We ran RPBE//rev-vdW-DF2 on the reaction tmeda* → CH3N(CH3)CH2CHN(CH3)CH3* + H* on Co(0001) (tmeda: tetramethylethylenediamine) (remark: not checked against measurements) and found that its ΔEr (each adsorbed species calculated separately) is 0.01 eV. When an In atom (bonded to 6 O; 3.75 Å from the defect) at an O vacancy holding one H (charge -1; as H on metal; the missing O was bonded to 2 In and 1 Zn; nearest metals Zn at 1.7 Å, In at 1.7 Å, In at 2.3 Å, Zn at 3.2 Å and In at 3.3 Å) in reduced-density amorphous InGaZnO4 (ρ = 5.53 g cm⁻³) is calculated with r2SCAN meta-GGA (remark: not checked against measurements; a learned potential made the glass; metals trap two of the electrons, and in HSE06 such forms are almost never as stable as charge +1; without the cell's charged background, about 0.2 eV higher per unit of positive charge; with the core hole its sign may differ), the In 1s binding energy shift without final-state effects, relative to the In average in the defect-free film is 0.41 eV and the defect-induced initial-state shift in the In 1s binding energy of the same atom is -0.03 eV. When rutile TiO2 with 2 Al for Ti and 1 O vacancy in 8 formula units (lowest arrangement found, (110) film at 0% biaxial strain, space group Cm) is calculated with DFT (PBEsol) (remark: not checked against measurements), the energy of the strained cell relative to the stress-free cell is 0.0 meV per formula unit and the mean in-plane stress (positive for tension) is 0.0 GPa. When intermediate 2 of the aqueous Sc(OH)2(H2O)-OSc(OH)2(H2O) + HF reaction (Sc-O bond breaking, cluster model of Sc2O3) (3 further explicit waters, etchant at 1 mol/L, a path on which the metal first binds the new group; at this point: with the bond whole and a new group other than water on the metal) is calculated with B3LYP-D4/C-PCM, the distance between the central Sc and the leaving O is 2.370 Å, the Sc–F bond distance (new bond) is 1.937 Å and the ∠(new ligand–central atom–leaving group) is 87 degrees. We ran rev-vdW-DF2 on CH3C(CH2)(CH3)NH2* on Mo(110) (remark: this method missed its lab check) and found that its ΔEf (vs. CH4(g), NH3(g), H2(g)) is 1.40 eV. When the reaction [CH3O3S]* + Hf(NMe2)4 → NMe2* + [CH3O3S]Hf(NMe2)3 (Hf(NMe2)4 = tetrakis(dimethylamido)hafnium) at a full inhibitor layer of methanesulfonic acid (bound by MeSO3H + NH2* → CH3SO3* + NH3; 3.4 per nm²), less one molecule per cell, on a-Si3N4 with 4.3 NH2/nm² and 4.3 NH/nm² (in-plane cell area 1.16 nm²) is calculated with optB88-vdW//r2SCAN+rVV10 (remark: not checked against measurements; its edge-sharing tetrahedra may be unusually reactive; one patch of a glass that a learned potential made; the separated products may be too high; the slab has a lower form), the reaction energy from the separated reactants to the separated products is -0.54 eV. When the gas-phase reaction HfBr4 + NH3 → HfBr3(NH2) + HBr is calculated with CCSD(T)//PBE0-D3(BJ) (remark: not checked against measurements; the barrier from the reactants' complex may be much higher), the single-step enthalpy barrier at 298 K from separated reactants is 76.1 kJ mol⁻¹. We ran ωB97M-V//ωB97X-D3(BJ) on the gas-phase reaction WH2F4⁻ → WHF4⁻ + H (remark: not checked against measurements) and found that its dissociation energy (T = 0 K) is 2.29 eV. We ran transition-state theory on r2SCAN+rVV10 on the reaction O-H* + Mo(C6H6)2 → O-Mo(C6H6)(C6H6·H)* at a full inhibitor layer of (dimethylamino)trimethylsilane (bound by SiMe3(NMe2) + H* → SiC3H9* + C2H7N; 2.8 per nm²) on amorphous SiO2 with 4.1×10¹⁴ OH/cm² (cell footprint 1.45 nm², gas pressure set to 10 Pa) (remark: not checked against measurements; a spectator ligand has slipped on or left its metal; one patch of a glass that a learned potential made; the slab has a lower form; with estimated vibrations) and found that its Arrhenius activation energy of the reaction from the adsorbed state at 250 °C is 3.27 eV, its log10 of the first-order pre-exponential factor for reaction of the adsorbed species in s⁻¹ at 250 °C is 12.0, its log10 of the forward rate constant from the adsorbed state (s⁻¹) at 250 °C is -19.5 and its base-10 logarithm of the reverse rate coefficient in s⁻¹ at 250 °C is 3.5. We ran r2SCAN meta-GGA on H_O (one H on an O site) in amorphous In-Sn-Zn oxide with In:Sn:Zn = 3:1:2 (H attached to In (1.96 Å) and a second In (2.12 Å), 2.62 Å from the closest O, charge state q = +1) (remark: a learned potential made the glass; this method's wavenumbers just missed their lab check) and found that its highest-frequency H vibrational mode (harmonic) is 1068 1/cm and its net atomic charge of H from Bader analysis is -0.48 e. We ran transition-state theory on rev-vdW-DF2//r2SCAN+rVV10 on the reaction Hf(MeCp)2Me(OMe) → C14H19HfO* + H* (by C-H scission; Hf(MeCp)2Me(OMe) = methoxo(methyl)bis(methylcyclopentadienyl)hafnium) at a full inhibitor layer of butanal (bound by butanal → C4H7O* + ½ H2; 3.8 per nm²) on pristine Ru(0001) (cell footprint 1.57 nm², gas pressure set to 10 Pa) (remark: not checked against measurements; a product has no bond to the surface, and might desorb; the inhibitors move aside, over an unknown barrier; with estimated vibrations) and found that its base-10 logarithm of the reverse rate coefficient in s⁻¹ at 250 °C is 10.2. We ran PBE0-D3(BJ)//ωB97X-D3(BJ) on the gas-phase electron-impact dissociative ionization RuS + e⁻ → Ru⁺ + S + 2e⁻ (remark: not checked against measurements; includes a large, rough spin-orbit shift; an atom's spin-orbit lowering may be too small) and found that its reaction threshold energy from thermochemistry at 0 K is 11.32 eV.